[PBEsol on r²SCAN geometries] MoP in P-6m2, Zr migration by the vacancy mechanism, on Mo's site, paired with a vacancy of Mo, rich limits set by the pure elements or spontaneous vacancies, ignoring other compounds (remark: the same calculation in r2SCAN missed its lab check; a structure wasn't relaxed in its final electronic state; diffusion in real samples may be far faster): diffusion activation energy at the equilibrium vacancy concentration under Mo-rich conditions = 6.52 eV, diffusion activation energy at the equilibrium vacancy concentration under P-rich conditions = 5.00 eV
[r²SCAN+rVV10] slab model of the tetragonal HfO2 (001) surface (P42/nmc, free-standing, 6 cation layers), planes indexed using lattice constants 3.6, 3.6, 5.2 Å, after adsorption of 1 HCl on each face of the 25 Å² cell (remark: not checked against measurements; the film left that phase as it relaxed, and what it became depends on the search; the bare film is only metastable): binding energy per adsorbed HCl relative to the pristine film (negative for favorable binding) = -2.241 eV
[harmonic transition-state theory on r²SCAN+rVV10//rev-vdW-DF2] reaction W(CH3)* → W* + CH3* on Si-terminated tetragonal WSi2(112) precovered with 14.5 Si per nm², surface cell area 1.24 nm² (remark: the same calculation in rev-vdW-DF2 missed its lab check on clean surfaces' barriers; an adsorbed state may be short-lived; the surface itself rearranges; the search may have missed a lower arrangement of the layer): log10(k_rev/s⁻¹) at 300 °C, per site at unit coverages = -3.8
[HSE06-D3(BJ)//r²SCAN+rVV10] (101)-oriented alpha-cristobalite SiO2 with a silanol number of 4.9 OH/nm2 (all single silanols), reaction B-O-H* + ZrCl4 → B-O-ZrCl3* + HCl (next cycle's ligand exchange; following O-H* + BCl3 → O-BCl2* + HCl and then O-BCl2* + H2O → O-BCl(OH)* + HCl and then O-BCl(OH)* + H2O → O-B(OH)2* + HCl; the grafted B is bonded to one O of the surface), 1.63 nm² supercell: calculated pre-reaction bandgap of the thin slab with surface states included = 7.70 eV, energy of the slab's highest occupied state with respect to vacuum prior to reaction = -8.97 eV, lowest unoccupied energy level of the starting slab with respect to vacuum = -1.27 eV, calculated thin-slab band gap including surface states at the transition state = 5.72 eV, calculated thin-slab band gap with surface states for the product surface after any gaseous product has desorbed = 5.88 eV, energy of the slab's highest occupied state with respect to vacuum after reaction and desorption of any gaseous byproduct = -8.82 eV
[rev-vdW-DF2] Mo((CH3)3CN)(N(CH3)2) adsorbed on Mo/Si-terminated tetragonal MoSi2(110) (remark: this method missed its lab check): energy of formation from Mo(s), CH4(g), NH3(g) and H2(g) = 3.19 eV
[r²SCAN+rVV10] hydroxylated (0001) slab of hexagonal La2O3 bearing 10.0 OH per square nanometer of surface, reaction O-H* + O-AlMe2* → (O)2AlMe* + CH4 (later ligand exchange; following O-H* + AlMe3 → O-AlMe2* + CH4; the grafted Al is bonded to one O and one OH of the surface), 1.20 nm² surface cell (remark: this method missed its lab check on barriers; may be largely strain; other bonds change too): activation energy = 1.16 eV, reverse barrier from the adsorbed products = 1.34 eV
[rev-vdW-DF2] the reaction MoOCl4* → MoCl4* + O* on Mo(321) precovered with 5.4 Si per nm², 1.11 nm² cell (remark: this method missed its lab check on clean surfaces' barriers; the barrier may be too high, as the path starts above the reactants' lowest state; further bonds break past the saddle): transition-state energy referenced to the vapour-phase reactant = -3.89 eV
[DD-PBE0 on HSE06 geometries] corundum (Al2O3), complex of Ge on the Al site and Ga on the Al site, charge 0, spin 1/2, about C3 symmetry, nucleus: Ga with 6 O at 1.90 to 2.05 Å, part of the defect, 2.79 Å from the atom with the most spin (remark: this charge is never the stable one; the isotropic part lacks core polarization): ⁶⁹Ga isotropic hyperfine coupling = -8.77 MHz, ⁶⁹Ga anisotropic hyperfine parameter b (A∥ = a + 2b) = 0.53 MHz
[DFT-HSE06] diamond cubic Si in Fd-3m, complex of the Mn interstitial and substitutional Au, total spin moment of 3 μB in the +1 charge state and 4 μB in the 0 charge state (remark: may be a broken-symmetry spin state; such values missed their lab check): Franck–Condon relaxation energy in charge state +1 after a vertical transition from charge state 0 = 0.10 eV, mean number of phonons emitted (Huang–Rhys factor) on relaxing in charge state +1 from the charge 0 geometry = 5.1, effective harmonic phonon energy of the q = +1 potential energy curve in the +1/0 configuration coordinate diagram = 19 meV, Franck–Condon relaxation energy in charge state 0 after a vertical transition from charge state +1 = 0.09 eV, mean number of phonons emitted (Huang–Rhys factor) on relaxing in charge state 0 from the charge +1 geometry = 4.9, effective harmonic phonon energy of the q = 0 potential energy curve in the +1/0 configuration coordinate diagram = 19 meV
[binary-encounter-Bethe (BEB) theory on G0W0 levels//ωB97X-D3(BJ)] gaseous La(NH2)(OiPr)2, name: amidodiisopropoxolanthanum (remark: not checked against measurements): electron-impact TICS at 70 eV = 31.1 Å², electron-impact TICS at 100 eV = 30.3 Å², electron-impact TICS at 200 eV = 24.1 Å², electron-impact TICS at 500 eV = 14.2 Å², electron-impact TICS at 1000 eV = 8.60 Å²
[r²SCAN ΔSCF on r²SCAN+rVV10 geometries] clean wurtzite ZnO(10-10), Zr atom (in C9H17N2Zr; bonded to 2 N and 5 C, and to 2 O of the surface) of the adsorbed product of the step ZrCp(NMe2)3 → Zr(C5H5)(NMe2)2* + NMe2*, adsorbate coverage of 0.75 per nm² (remark: not checked against measurements; the product may have lower forms; less sure for a transition metal in a compound): ΔEB(Zr 3d5/2) referenced to Zr bonded to 3 N and 5 C in gas-phase CpZr(NMe2)3 = 1.53 eV, initial-state part of the Zr 3d5/2 shift (relative to Zr bonded to 3 N and 5 C in gaseous ZrCp(NMe2)3) = 2.57 eV, final-state (screening) part of the Zr 3d5/2 shift (relative to Zr bonded to 3 N and 5 C in gaseous ZrCp(NMe2)3) = -1.04 eV
[DFT-r2SCAN] amorphous gallium zinc oxide with an atomic Ga:Zn ratio of 1:1, O atom (bonded to 2 Ga and 1 Zn; 2.84 Å from the defect) at interstitial H (charge -1; as a hydroxyl; nearest metals Ga at 2.4 Å, Zn at 2.5 Å, Zn at 2.5 Å, Ga at 2.8 Å and Ga at 3.0 Å) (remark: not checked against measurements; a learned potential made the glass; metals trap two of the electrons; without the cell's charged background, about 0.2 eV higher per unit of positive charge; with the core hole its sign may differ): initial-state ΔBE(O 1s) vs. the O mean in the defect-free film = -0.27 eV, initial-state ΔBE(O 1s) vs. the same atom without the defect = -0.04 eV
[HSE06-D3//r²SCAN+rVV10] SiH2(NHtBu)2 adsorbed on fluorinated bixbyite Y2O3(111), with 3.1 bridging F per nm², coverage 0.52 × 10¹⁴ cm⁻², molecular state (remark: not checked against measurements): adsorption energy (negative if bound) = -2.48 eV
[r²SCAN on r²SCAN+rVV10 geometries] a-SiO2 with OH:Si = 1:6 (Si36O75H6 cell), reaction Si-O + H2S → Si-SH + H-O of one molecule with one Si-O bond, at the bond site of the lowest-energy saddle point identified (remark: barely checked against measurements; the glass is a bond-switching model; probably about 0.2 eV too low, to judge by coupled cluster on molecules): activation energy relative to the molecule's lowest-energy state next to the bond = 1.37 eV
[DD-r²SCAN] 4H-SiC, complex of vanadium on the Si site and Cl on the C site, on the quasi-cubic site of C and the quasi-cubic site of Si, net spin 1 μB at charge +3 and 2 μB at charge +2: generalized coordinate change ΔQ, charge states +3/+2 = 1.33 amu^½ Å, largest atomic displacement between the +3 and +2 charge states = 0.16 Å
[PBEsol ΔSCF on r²SCAN+rVV10 geometries] bare GaN (10-10) substrate, O atom (bonded to C; one of 5 alike) of intact adsorbed Mo(CO)6, adsorbate coverage of 1.01 per nm² (remark: its lab check passed, but had no case like this): O 1s core ionization energy (relative to the vacuum level of the surface with no adsorbate, calibrated using one experimental peak) = 538.53 eV
[r²SCAN+rVV10] bare Co(0001) surface, surface Co atom (bonded to 9 Co, and to O of the adsorbate; 0.1 Å above the adsorbate-free surface's top heavy atom; one of 2 alike) beside intact adsorbed tBuCOOH, adsorbate coverage of 1.19 per nm²: minimum Co–Co bond length = 2.44 Å, length of the longest cobalt–cobalt bond = 2.54 Å, surface–adsorbate Co–O bond length = 2.17 Å
[LAK on r²SCAN geometries] amorphous gallium zinc oxide with an atomic Ga:Zn ratio of 1:2, Zn atom (bonded to 3 O and 1 H; to 4 O without the defect; 1.89 Å from the defect) at an O vacancy holding one H (charge -1; as H on metal; the missing O was bonded to 2 Ga and 1 Zn; nearest metals Zn at 1.8 Å, Ga at 1.9 Å, Ga at 2.1 Å, Zn at 2.7 Å and Ga at 3.4 Å) (remark: such values missed their lab check; a learned potential made the glass; metals trap two of the electrons, and in HSE06 such forms are almost never as stable as charge +1): ⁶⁷Zn quadrupolar coupling constant C_Q = 39.8 MHz
[harmonic transition-state theory on r²SCAN+rVV10//rev-vdW-DF2] conversion of surface-bound CH3OH to surface-bound CH2OH and one H adatom on Rh(211) with acac preadsorbed at an areal density of 1.7 nm⁻², 1.78 nm² cell, acac: acetylacetonate (remark: the same calculation in rev-vdW-DF2 missed its lab check on clean surfaces' barriers; the barrier may be too high, as the path starts above the reactants' lowest state; the slab's lower magnetic state isn't used): log10 of the forward rate constant in s⁻¹ at 200 °C = 6.4, log10 of the forward rate constant in s⁻¹ at 300 °C = 7.6, log10 of the forward rate constant in s⁻¹ at 400 °C = 8.4, log10(k_rev/s⁻¹) at 300 °C, per site at unit coverages = 4.9
[r²SCAN + harmonic transition-state theory] Ti2N in P42/mnm, Br hopping between interstitial positions, along [001], the fastest diffusion direction, p(HBr) = p(H2) = 1 bar, assuming a dilute solution and no compound formation (remark: not checked against measurements; the small cell strains the saddle, raising its energy; one saddle of the network is mostly a move of host atoms, with an assumed prefactor; rough, as the barrier is comparable to kT): log10 P (permeability in atoms/m/s, T = 100 °C) = -44.9, log10 P (permeability in atoms/m/s, T = 400 °C) = -17.7, log10 P (permeability in atoms/m/s, T = 800 °C) = -4.9
[ωB97X-D3(BJ)] reactant complex of the gas-phase insertion TaH3Cp2 + SiF2 → TaH2(SiHF2)Cp2, singlet state: length of the Ta–H bond that is cleaved in the reaction = 1.82 Å, Mayer bond order of the Ta–H bond broken in the reaction = 0.58, r(Ta–Si) for the bond made in the reaction = 3.45 Å, Mayer bond order of the Ta–Si bond formed in the reaction = 0.24, r(Si–H) for the bond made in the reaction = 1.79 Å, Mayer bond order of the Si–H bond formed in the reaction = 0.34
[optB86b-vdW on r²SCAN geometries] Ti2AlN in P63/mmc, Ir on the Al site (remark: not checked against measurements): Ir impurity formation energy, referenced to bulk Ir and bulk Al = -0.21 eV
[DFT-PBEsol] bare Ru(0001), band of the C-H stretch of CH3 bonded to N (the higher in wavenumber of 2 such; 2 modes per cell) at the reacting site before the step NMe2* → MeN=CH2* + H* (earlier: NMe2 is adsorbed alone), 1.0 nm² cell (remark: such values missed their lab check in r2SCAN+rVV10): intensity-weighted ⟨ν̃_harm⟩ = 2912 cm-1
[DFT-r2SCAN] Mo replacing Ru at the coincidence interface of RuAl(110) with O-terminated α-quartz SiO2(0001), areal solute density 1/1.26 nm⁻², commensurate 10:6 surface cells, θ = 0°, ε(SiO2) = 1.1%, -1% (remark: this method missed its lab check; an idealized interface, with no sites tried inside the SiO2; the partner has distorted; may not be fully relaxed; the host has moments that may be an artifact; the interface was relaxed in a higher electronic state; the conductor would break within itself first; the fracture surfaces are metastable; the bare oxygen-rich face may have a lower form): change in Griffith work of interfacial separation per solute atom (Rice-Wang, negative if embrittling), solute on the RuAl fracture surface = 0.23 eV, areal change in work of separation caused by the solute (negative if embrittling), solute on the RuAl fracture surface = 0.03 J m⁻²
[DFT-r2SCAN] zinc-blende GaP in F-43m, Mn on Ga's site: no. of unpaired e⁻ (charge 0) = 4, no. of unpaired e⁻ (charge -1) = 5, μ_Mn in the PAW sphere at defect charge state q = 0 = 3.87 μ_B, μ_Mn in the PAW sphere at defect charge state q = -1 = 4.12 μ_B
[DFT-PBEsol] S at the Ru(0001)/TiN(111) coincidence interface with N-terminated TiN, areal solute density 1/1.01 nm⁻², commensurate 16:13 surface cells, θ = 13.9°, ε(TiN) = 0.3%, 0.3% (remark: not checked against measurements; an idealized interface, with no sites tried inside the TiN): minimum segregation energy over all sites, relative to a substitutional site in bulk Ru (negative if bound) = -1.69 eV
[HISS] O monovacancy close to the am-SiO2/beta-Ga2O3(-201) heterointerface, 3.7 Å into the β-Ga2O3 from interface 1, at a site bonded to 3 Ga, Fermi level at the VBM of β-Ga2O3, against O2 molecules (remark: one site in one model; not checked against measurements): formation energy of the defect with charge q = 0 = 4.68 eV
[r²SCAN on r²SCAN+rVV10 geometries] slab model of the tetragonal Hf0.5Zr0.5O2 (001) surface (P42/nmc, free-standing, 6 cation layers), Miller indices referred to a 3.6 × 3.6 × 5.2 Å cell, alternating Hf and Zr planes, under +1.5% biaxial strain, clean surfaces (remark: not checked against measurements; it may have no barrier to the lower form; only metastable): γ_surf (mean of both faces, relative to the equally strained crystal) = 1.37 J m⁻², excess energy over the strain-free bulk monoclinic polymorph (P21/c) = 510.9 meV per cation, magnitude of the vacuum-level offset between the two faces = 0.00 eV
[LAK ΔSCF on r²SCAN geometries] a-In–Ga–Zn–O with cation ratio In:Ga:Zn = 2:1:3, O atom (of those within 4 Å) whose 1s level changes most at interstitial H (charge -1) (remark: not checked against measurements; a learned potential made the glass; without the cell's charged background, about 0.2 eV higher per unit of positive charge; some sites aren't minima in HSE06; some sites include a lasting rearrangement of the glass; most sites probably have a lower form): mean O 1s core-level binding-energy shift over 28 sites (relative to the O mean in the defect-free film) = -0.32 eV, shift in O 1s core-electron binding energy (ΔCEBE) from the O average of the film without defects, minimum of 28 sites = -0.97 eV, ΔBE(O 1s) relative to the O mean in the defect-free film (max of 28 sites) = 0.46 eV, mean core-level binding-energy shift ΔEB of O 1s (3 sites bonded to 1 Ga and 3 Zn, zero at the O average of the defect-free film) = -0.21 eV, mean core-level binding-energy shift ΔEB of O 1s (3 sites bonded to 2 In and 1 Ga, zero at the O average of the defect-free film) = -0.64 eV, mean core-level binding-energy shift ΔEB of O 1s (3 sites bonded to 2 In and 1 Zn, zero at the O average of the defect-free film) = -0.64 eV
[r²SCAN+rVV10] amorphous GeS2, reaction S-S + H2 → S-H + H-S of one molecule with one S-S bond, at one 2.05 Å bond picked for a low transition state and as typical, with the attacked S bonded to 1 S and 1 Ge, and the leaving S to 1 S and 1 Ge at an angle of 100° to the bond, with the molecule beside it, before it reacts (remark: a learned potential made the glass): separation between the attacked S and the departing S = 2.06 Å, separation between the S under attack and the incoming molecule's attacking H = 3.50 Å, attacking hydrogen–transferred hydrogen separation = 0.75 Å, internuclear distance r from the migrating H to the leaving-group S = 3.61 Å
[LC-ωPBE-D3(BJ)/SMD//B3LYP-D4] aqueous-phase reaction of OH⁻/N(CH3)4⁺ with the low-k OSG model cluster Si(CH3)(OH)2–OSi(OH)3 that breaks the Si–O bond, 3 extra explicit H2O, [preassociated etchant] = 1 M, associative mechanism (remark: this method missed its lab check): ΔG‡(25 °C, largest rise from reactants or any earlier minimum) = 71.2 kJ/mol, common logarithm of the transition-state theory (TST) rate per bond per second with 1 molar pre-associated etchant at 25 °C = 0.3
[LAK on r²SCAN geometries] amorphous In-Ga oxide (In:Ga = 2:1), O atom (bonded to 3 In and 1 Ga at 2.04 to 2.34 Å), defect-free, quenched sample 5 (remark: such values missed their lab check; a learned potential made the glass): ¹⁷O quadrupolar coupling constant C_Q = 2.59 MHz